Simulation summary

Formula  Symmetry  System  Theory  Remark  Result
ZrCSi2Te8  P3m1  -  rev-vdW-DF2  -  DOS within ~0.4 eV of EF 0.658 states/eV per atom
PdRu5GeSi5  P4mm  -  DFT (PBEsol)  -  DOS within ~0.4 eV of EF 0.556 states/eV per atom
Ta4C3Si  P6_3/mmc  -  DFT (PBE)  -  DOS within ~0.4 eV of EF 0.366 states/eV per atom
NiSe2 (nickel diselenide)  Pa-3  -  vdW-DF-cx  -  DOS within ~0.4 eV of EF 0.574 states/eV per atom
TiRuNi2Si8  P2/m  pressure: 4 GPa  DFT (PBEsol)  -  DOS within ~0.4 eV of EF 0.307 states/eV per atom
Cu3ZnF8  Cmmm  -  DFT (PBEsol)  -  DOS within ~0.4 eV of EF 0.434 states/eV per atom; spin polarization near the Fermi level -86.31 %; highest spin magnetic moment among all atomic sites 0.736 μ_B
Au2HgSn  P-6m2  pressure: 0.5 GPa  DFT (LDA)  -  DOS within ~0.4 eV of EF 0.354 states/eV per atom
LiNbO3-type manganese metastannate  -  -  DFT (PBEsol)  not the ground state; doubtful  DOS within ~0.4 eV of EF 0.102 states/eV per atom; spin polarization near the Fermi level 71.54 %